crystal, symmetry, system, method, remark, result
Pt2PdTe6, P-31m, "(11-20)-oriented surface, 10.5 Å thin film", r²SCAN+SOC, doubtful: it includes the strain energy of another functional's geometry, surface energy 0.5 J/m2
Cd4Zn4SeO7, R3m, distant dopant pair, r²SCAN+D3(BJ)-ATM, doubtful: it includes the strain energy of another functional's geometry, interaction energy of the pair (negative for attraction) -0.970 eV
ScInW2O8, P-3m1, -, r²SCANh, -, median energy of the optical transitions 8.707 eV
Ni2AgCuAl6, P3m1, "(11-20)-oriented surface, 8.2 Å thin film", DFT (PBEsol), -, density of states within about 0.2 eV of the Fermi level 0.333 states/eV per atom